According to hybrid DFT (HSE06), MgHfIrRh (space group F-43m) has a bulk modulus K of 188 GPa.

At the DFT (LDA) level, K2NiCl4 (space group P4/mmm) shows a bulk modulus K of 20 GPa.

According to rVV10, Al3GaSe8 (space group P1) has a bulk modulus K of 23 GPa.

According to MACE-MPA-0 (machine-learned potential), Cs2AgCl (space group R3m) has a bulk modulus K of 8 GPa.

According to PET-OMat-S (machine-learned potential), VPd2Zn (space group Fmmm) has a bulk modulus K of 137 GPa.

According to DFT-PBEsol, MnGeN2 (space group P63/mmc) has a bulk modulus K of 177 GPa.

At the MACE-MPA-0 (machine-learned potential) level, Mo2CSi (space group Pmn21) shows a bulk modulus K of 234 GPa.

According to hybrid DFT (HSE06), MoPd4 (space group I4/m) has a bulk modulus K of 220 GPa.

According to rVV10, Hf2SnPtS8 (space group P3m1) has a bulk modulus K of 42 GPa.

At the DFT-PBEsol level, In5N2P2As (space group Imm2) shows a bulk modulus K of 83 GPa.

According to PBEsol+SOC, SrAsH (space group P21/m) has a bulk modulus K of 37 GPa.

At the PET-OMAD-S (machine-learned potential) level, CaZnAl (space group Imma) shows a bulk modulus K of 52 GPa.

At the DFT-PBEsol level, RhIn2 (space group I4/mcm) shows a bulk modulus K of 96 GPa.

According to DFT (r2SCAN), LuCuO2 (space group P63/mmc) has a bulk modulus K of 106 GPa.

At the hybrid DFT (HSE06) level, Hf2AgIn (space group P4/mmm) shows a bulk modulus K of 109 GPa.

According to DFT-PBEsol, CdInAlSe3Te (space group P1) has a bulk modulus K of 32 GPa.

According to HISS+SOC, AgCu (space group P4/mmm) has a bulk modulus K of 103 GPa.

At the hybrid DFT (HSE06) level, Ti4RhCu (space group Cmmm) shows a bulk modulus K of 159 GPa.

At the DFT-PBEsol level, MgHf2Au3 (space group P4/mmm) shows a bulk modulus K of 118 GPa.

According to PET-OMat-S+D3(BJ) (machine-learned potential), YGaTe3 (space group Cmc21) has a bulk modulus K of 26 GPa.

At the PET-OMAD-S (machine-learned potential) level, Mg4Ag3PtSb4 (space group P-43m) shows a bulk modulus K of 68 GPa.

According to PET-OMAD-S (machine-learned potential), PdIn (space group Pm-3m) has a bulk modulus K of 126 GPa.

At the DFT-PBEsol level, ordered Hf1.5Ti0.5AlC (space group P3m1) shows a bulk modulus K of 142 GPa.

At the DFT-PBEsol level, VNi5 (space group Cmmm) shows a bulk modulus K of 238 GPa.